{"compound": "amorphous In-Ga-Zn oxide (In:Ga:Zn = 4:1:1)", "system": "O atom (neighbours Ga at 1.86 Å (which has 4 O), Zn at 2.02 Å (4 O), In at 2.24 Å (5 O), In at 2.43 Å (6 O); 2.14 Å from the defect) at an O vacancy (charge +2; the missing O was bonded to 2 In and 1 Ga; nearest metals In at 2.0 Å, Ga at 2.1 Å, In at 2.7 Å, Zn at 3.1 Å and Ga at 3.1 Å)", "method": "r2SCAN with a full core hole", "remark": "such values missed their lab check; a learned potential made the glass", "shift of the onset of the O K-edge absorption (relative to the same atom without the defect) [eV]": 0.09, "shift of the centroid of the O K-edge absorption (relative to the same atom without the defect) [eV]": -0.48}
{"compound": "amorphous InGaZnO_x (In/Ga/Zn molar ratio 3/1/1)", "system": "O atom (neighbours Ga at 1.84 Å (which has 4 O), Zn at 2.04 Å (5 O), Zn at 2.17 Å (4 O), In at 2.22 Å (4 O); 2.71 Å from the defect) at an O vacancy (charge 0; the missing O was bonded to 2 In and 2 Zn; nearest metals In at 1.6 Å, In at 1.8 Å, Zn at 2.3 Å, Zn at 2.5 Å and Zn at 3.2 Å), 1 eV broadening applied, energy calibrant: measured ZnO peak", "method": "LAK with a full core hole on r2SCAN geometries", "remark": "not checked against measurements; a learned potential made the glass; includes a lasting rearrangement of the glass", "peak cross-section of the O K-edge absorption (1st of 3 peaks) [Mb]": 0.96, "peak cross-section of the O K-edge absorption (2nd of 3 peaks) [Mb]": 0.74, "peak cross-section of the O K-edge absorption (3rd of 3 peaks) [Mb]": 0.57}
{"compound": "In-Ga-O in the amorphous phase (In:Ga at. ratio 3:1)", "system": "In atom (bonded to 6 O; to 7 O without the defect; 2.67 Å from the defect) at an O vacancy (charge +2; the missing O was bonded to 4 In; nearest metals In at 2.5 Å, In at 2.6 Å, In at 2.7 Å, In at 2.8 Å and Ga at 2.9 Å)", "method": "DFT-r2SCAN", "remark": "such values missed their lab check, which had only other elements; a learned potential made the glass", "quadrupole coupling C_Q of ¹¹⁵In [MHz]": 186, "field-gradient asymmetry η": 0.18}
{"compound": "LaCl3(10-10) surface", "system": "reaction La(NH2)2* + Cl* → La vacancy + LaCl(NH2)2(g) at a top La atom (originally bonded to 8 Cl), periodic surface cell, 1.96 nm² in area", "method": "ωB97M-V//r2SCAN+rVV10", "remark": "not checked against measurements", "desorption energy of the etch product [eV]": 5.72}